[TASK] an O vacancy with added S near the interface of amorphous Al2O3 on amorphous In3GaZn2O8, 0.4 Å into the amorphous In3GaZn2O8 from interface 1 (remark: one site in one model; shallow levels aren't counted; the passivant doesn't stay bonded at the defect; includes a wider rearrangement of the stack): stable charge with the Fermi level at the VBM of amorphous In3GaZn2O8 = 4 e, stable charge with the Fermi level at the CBM of amorphous In3GaZn2O8 = 0.00 e
[TASK] near-interface oxygen vacancy in a-HfO2/a-In3GaZn2O8, 6.4 Å into the amorphous In3GaZn2O8 from interface 1 (remark: one site in one model; shallow levels aren't counted; a lower structure may be missing): stable charge with the Fermi level at the VBM of amorphous In3GaZn2O8 = 2 e, stable charge with the Fermi level at the CBM of amorphous In3GaZn2O8 = 0.00 e